Computed values

WC (space group P-6m2), P_i diffusion, direction of highest diffusivity, parallel to the (001) plane, at equilibrium P replaces one C and pushes it off its site; RPBE + harmonic transition-state theory on rescaled r2SCAN geometries and vibrations (remark: not checked against measurements; the small cell strains the interstitial, raising its energy; the small cell strains the saddle, raising its energy; the barrier within one plane is at rougher settings; one saddle of the network is mostly a move of host atoms, with an assumed prefactor; one hop wasn't confirmed by a DFT saddle, so a barrier may be higher; most of the impurity would be trapped at vacancies, so a measured diffusivity would be lower); base-10 logarithm of the diffusivity D (m²/s) at 100 °C: -36.0; base-10 logarithm of the diffusivity D (m²/s) at 400 °C: -23.2; base-10 logarithm of the diffusivity D (m²/s) at 800 °C: -17.2; diffusion E_a (local Arrhenius slope, 400 °C): 2.14 eV; log10 D_0 (D_0 in m²/s, T = 400 °C): -7.1
Ta4N5 (space group I4/m), C_i diffusion, via kick-out of N by C, along the slowest diffusion direction, in the (001) plane; RPBE + harmonic transition-state theory on rescaled r2SCAN geometries and vibrations (remark: not checked against measurements; most of the impurity would be trapped at vacancies, so a measured diffusivity would be lower); base-10 logarithm of the diffusivity D (m²/s) at 100 °C: -53.8; base-10 logarithm of the diffusivity D (m²/s) at 400 °C: -32.2; base-10 logarithm of the diffusivity D (m²/s) at 800 °C: -22.1; diffusion E_a (local Arrhenius slope, 400 °C): 3.59 eV; log10 D_0 (D_0 in m²/s, T = 400 °C): -5.3
MoN (space group Pnma), C_i diffusion, C on the N site with that N atom displaced, slowest direction, along [100]; r2SCAN+rVV10 + harmonic transition-state theory on rescaled r2SCAN geometries and vibrations (remark: not checked against measurements; a lower path may have been missed; most of the impurity would be trapped at vacancies, so a measured diffusivity would be lower; reaching this path from the most stable site may cost more); base-10 logarithm of the diffusivity D (m²/s) at 100 °C: -56.3; base-10 logarithm of the diffusivity D (m²/s) at 400 °C: -34.0; base-10 logarithm of the diffusivity D (m²/s) at 800 °C: -23.6; diffusion E_a (local Arrhenius slope, 400 °C): 3.71 eV; log10 D_0 (D_0 in m²/s, T = 400 °C): -6.2
TiC (space group Fm-3m), F migration by the interstitial mechanism, at rest F takes a site of C and pushes that atom out; PBEsol + harmonic transition-state theory on rescaled r2SCAN geometries and vibrations (remark: not checked against measurements; one saddle of the network is mostly a move of host atoms, with an assumed prefactor; a lower path may have been missed; most of the impurity would be trapped at vacancies, so a measured diffusivity would be lower); base-10 logarithm of the diffusivity D (m²/s) at 100 °C: -64.8; base-10 logarithm of the diffusivity D (m²/s) at 400 °C: -38.6; base-10 logarithm of the diffusivity D (m²/s) at 800 °C: -26.4; diffusion E_a (local Arrhenius slope, 400 °C): 4.36 eV; log10 D_0 (D_0 in m²/s, T = 400 °C): -5.9
an extra Br atom in amorphous Ta2N, mean over cells, no tunneling; PBEsol + harmonic transition-state theory on rescaled r2SCAN geometries and vibrations (remark: not checked against measurements; a cell of the glass isn't fully settled; the settled glass's own saddles weren't calculated, which makes the barrier unsure; a most stable site has a host atom moved to another place, and a lower one may have been missed; mostly host atoms move at a saddle, so the prefactor is poor; an unconverged hop may be higher; a site's energy may be too low, if the glass itself settled; for H in metallic glasses such barriers are mostly above the measured ones; a learned potential made the glass; may be off by several orders of magnitude); decimal logarithm of diffusivity D in m²·s⁻¹ at T = 25 °C: -73.7; decimal logarithm of diffusivity D in m²·s⁻¹ at T = 100 °C: -60.3; decimal logarithm of diffusivity D in m²·s⁻¹ at T = 400 °C: -36.6
Pd2Si (space group P-62m), He_i diffusion, along the fastest diffusion direction, in the (001) plane; r2SCAN+rVV10 + harmonic transition-state theory on rescaled r2SCAN geometries and vibrations (remark: not checked against measurements); base-10 logarithm of the diffusivity D (m²/s) at 100 °C: -29.3; base-10 logarithm of the diffusivity D (m²/s) at 400 °C: -19.0; base-10 logarithm of the diffusivity D (m²/s) at 800 °C: -14.3; diffusion E_a (local Arrhenius slope, 400 °C): 1.71 eV; log10 D_0 (D_0 in m²/s, T = 400 °C): -6.3
NbSi2 (space group P6_222), C_i diffusion, along the fastest diffusion direction, in the (001) plane; RPBE + harmonic transition-state theory on rescaled r2SCAN geometries and vibrations (remark: not checked against measurements); base-10 logarithm of the diffusivity D (m²/s) at 100 °C: -18.0; base-10 logarithm of the diffusivity D (m²/s) at 400 °C: -12.8; base-10 logarithm of the diffusivity D (m²/s) at 800 °C: -10.4; diffusion E_a (local Arrhenius slope, 400 °C): 0.87 eV; log10 D_0 (D_0 in m²/s, T = 400 °C): -6.3
NbC (space group Fm-3m), Cl migration by the interstitial mechanism, at rest Cl takes a site of C and pushes that atom out; RPBE + harmonic transition-state theory on rescaled r2SCAN geometries and vibrations (remark: not checked against measurements; the small cell strains the interstitial, raising its energy; the small cell strains the saddle, raising its energy; a lower path may have been missed; most of the impurity would be trapped at vacancies, so a measured diffusivity would be lower; reaching this path from the most stable site may cost more); base-10 logarithm of the diffusivity D (m²/s) at 100 °C: -61.3; base-10 logarithm of the diffusivity D (m²/s) at 400 °C: -37.5; base-10 logarithm of the diffusivity D (m²/s) at 800 °C: -26.5; diffusion E_a (local Arrhenius slope, 400 °C): 3.94 eV; log10 D_0 (D_0 in m²/s, T = 400 °C): -8.0
additional O atom in a-Ta50Si20N30, without quantum tunnelling, averaged across cells; PBEsol + harmonic transition-state theory on rescaled r2SCAN geometries and vibrations (remark: not checked against measurements; a most stable site has a host atom moved to another place, and a lower one may have been missed; the glass itself settled at a site, which makes this unsure; a site's energy may be too low, if the glass itself settled; for H in metallic glasses such barriers are mostly above the measured ones; a learned potential made the glass; may be off by several orders of magnitude); decimal logarithm of diffusivity D in m²·s⁻¹ at T = 25 °C: -51.2; decimal logarithm of diffusivity D in m²·s⁻¹ at T = 100 °C: -42.2; decimal logarithm of diffusivity D in m²·s⁻¹ at T = 400 °C: -26.4
V2AlC (space group P6_3/mmc), B_i diffusion, along [001], the slowest diffusion direction; PBEsol + harmonic transition-state theory on rescaled r2SCAN geometries and vibrations (remark: not checked against measurements; most of the impurity would be trapped at vacancies, so a measured diffusivity would be lower); base-10 logarithm of the diffusivity D (m²/s) at 100 °C: -42.5; base-10 logarithm of the diffusivity D (m²/s) at 400 °C: -26.1; base-10 logarithm of the diffusivity D (m²/s) at 800 °C: -18.5; diffusion E_a (local Arrhenius slope, 400 °C): 2.71 eV; log10 D_0 (D_0 in m²/s, T = 400 °C): -5.8
TiSi2 (space group Fddd), Ar_i diffusion, fastest-direction component, along [001] indexed with a as the short axis and c as the long axis, host Si pushed off its site and replaced by Ar in the equilibrium geometry; r2SCAN + harmonic transition-state theory (remark: not checked against measurements; the small cell strains the interstitial, raising its energy; the small cell strains the saddle, raising its energy; one saddle of the network is mostly a move of host atoms, with an assumed prefactor; an unconverged hop may be higher; a lower path may have been missed; most of the impurity would be trapped at vacancies, so a measured diffusivity would be lower); base-10 logarithm of the diffusivity D (m²/s) at 100 °C: -21.1; base-10 logarithm of the diffusivity D (m²/s) at 400 °C: -14.9; base-10 logarithm of the diffusivity D (m²/s) at 800 °C: -12.1; diffusion E_a (local Arrhenius slope, 400 °C): 1.02 eV; log10 D_0 (D_0 in m²/s, T = 400 °C): -7.3
WSi2 (space group I4/mmm), N_i diffusion, along [001], the slowest diffusion direction; PBEsol + harmonic transition-state theory on rescaled r2SCAN geometries and vibrations (remark: not checked against measurements); base-10 logarithm of the diffusivity D (m²/s) at 100 °C: -27.5; base-10 logarithm of the diffusivity D (m²/s) at 400 °C: -17.4; base-10 logarithm of the diffusivity D (m²/s) at 800 °C: -12.6; diffusion E_a (local Arrhenius slope, 400 °C): 1.69 eV; log10 D_0 (D_0 in m²/s, T = 400 °C): -4.7
Ti5Si3 (space group P6_3/mcm), B_i diffusion, slowest diffusion direction, parallel to the (001) plane; r2SCAN+rVV10 + harmonic transition-state theory on rescaled r2SCAN geometries and vibrations (remark: not checked against measurements); base-10 logarithm of the diffusivity D (m²/s) at 100 °C: -49.9; base-10 logarithm of the diffusivity D (m²/s) at 400 °C: -29.8; base-10 logarithm of the diffusivity D (m²/s) at 800 °C: -20.5; diffusion E_a (local Arrhenius slope, 400 °C): 3.34 eV; log10 D_0 (D_0 in m²/s, T = 400 °C): -4.8
TaSi2 (space group P6_222), B_i diffusion, along the fastest diffusion direction, in the (001) plane; r2SCAN+rVV10 + harmonic transition-state theory on rescaled r2SCAN geometries and vibrations (remark: not checked against measurements; most of the impurity would be trapped at vacancies, so a measured diffusivity would be lower); base-10 logarithm of the diffusivity D (m²/s) at 100 °C: -33.5; base-10 logarithm of the diffusivity D (m²/s) at 400 °C: -21.1; base-10 logarithm of the diffusivity D (m²/s) at 800 °C: -15.3; diffusion E_a (local Arrhenius slope, 400 °C): 2.06 eV; log10 D_0 (D_0 in m²/s, T = 400 °C): -5.7